Computed values

InVI2F (P4/mmm) by r2SCAN+U+rVV10 → unsigned quadrupole coupling constant (QCC) of V 10.0 MHz, maximum vanadium nuclear quadrupole resonance (NQR) frequency 2.15 MHz, Vzz(I) -20.1 ×10²¹ V/m², I quadrupolar asymmetry parameter ηQ 0.96, unsigned quadrupole coupling constant (QCC) of I 334 MHz, maximum iodine nuclear quadrupole resonance (NQR) frequency 88.9 MHz